Formula	Space group	Case	Functional	IE (semilocal DFT) [eV]	Electron affinity (semilocal DFT) [eV]
ScAlCO	P63mc	(11-20) surface	r²SCAN+rVV10	4.30	2.80